Calculated properties

substitutional Pt on the Si site 0.6 Å below the Ni-terminated δ-Ni2Si(100) surface, axes b < a < c by rev-vdW-DF2 → Pt height above the topmost atoms of the clean surface -0.86 angstrom, Pt off-centering distance 0.26 angstrom, nearest-neighbor Pt–Ni distance 2.39 angstrom, QTAIM charge of Pt -0.54 e, maximum atomic displacement d_max in the host 0.17 angstrom